Simulation summary

Q: What does r²SCAN give for Zn5Al2 [P4/mbm]?
A: The average Bader charge of Zn is -0.37 e and the average Bader charge of Al is 0.91 e.

Q: What does r2SCAN+rVV10 give for Na2PuZr2Se6 [C2/m]?
A: The Pu 6d PDOS at EF (states/eV/Pu atom) is 0.23, the Pu 5f PDOS at EF (states/eV/Pu atom) is 1.66, the Zr 4d PDOS at EF (states/eV/Zr atom) is 0.77 and the Se 4p PDOS at EF (states/eV/Se atom) is 0.056.